Calculated properties

crystal & symmetry & case & method & remark & result \\
\hline
monoclinic ZrO2 & P21/c & Sc on Zr's site, charge 0, spin 1/2, about C1 symmetry, nucleus: Zr with 7 O at 2.04 to 2.24 Å, 2.17 Å from the atom with the most spin & DD-PBE0 on HSE06 geometries & a lower, rearranged state exists & quadrupole coupling eQVzz/h of ⁹¹Zr 10.2 MHz; net spin on the atom (in its Voronoi cell) -0.014 electrons \\
HfZrO4 & Pc & Ta on Hf's site, polar orthorhombic phase, Hf and Zr in alternate (001) planes, charge -2, spin 1/2, about C1 symmetry, nucleus: Zr with 7 O at 2.04 to 2.25 Å, 3.4 Å from the atom with the most spin & PBEsol on HSE06 geometries & not checked against measurements; this charge is never the stable one & quadrupole coupling eQVzz/h of ⁹¹Zr 24.9 MHz \\